Calculated properties

Q: What does r2SCAN give for Zr10MnSb5 (space group I422)?
A: The largest atomic moment is 3.62 μB, the magnetisation is 0.00 T, the size of the spin polarisation at Fermi level is 0.00 % and the lead of parallel spins over the best other order is -25 meV per magnetic atom.

Task: estimate the r2SCAN result for the (110) surface plane of Sm3Ni3Sb4 (space group No. 220) (remark: on (110)).
Answer: barrier to splitting gaseous NH3 in r2SCAN 0.00 eV

Task: estimate the r2SCAN result for Hf4Zr2Sn3N4 (space group No. 156).
Answer: formation energy -1.28 eV per atom

Task: estimate the r2SCAN result for strontium pyroborate (space group No. 2).
Answer: shear modulus 29 GPa and Young's modulus 76 GPa

Task: estimate the r2SCAN result for CsTa2WTe2S4 (space group No. 38).
Answer: calculated band gap 0.00 eV

Q: What does r2SCAN+U give for Na2FeAlO4 (space group No. 20)?
A: The bulk modulus is 77 GPa.

Q: What does r2SCAN give for the (110) surface of Zn2Sc3In5Sn2O18 (space group P-1) (remark: perhaps lowered by a distortion)?
A: The surface energy is 1.24 J/m².

Task: estimate the r2SCAN result for CaScHf2ON3 (space group No. 129).
Answer: bulk modulus 203 GPa